Calculated properties

Calculations on the dissociation of WH<sub>2</sub>Cl<sub>2</sub> into WHCl<sub>2</sub> and H in the gas phase with B2GP-PLYP-D3(BJ)//ωB97X-D3(BJ) (remark: not checked against measurements) yield a bond strength (BDE, 0 K) of 2.88 eV.
Calculations on the dissociation of NiHF into NiH and F in the gas phase with ωB97M-V//ωB97X-D3(BJ) (remark: not checked against measurements) yield a bond strength (BDE, 0 K) of 4.28 eV.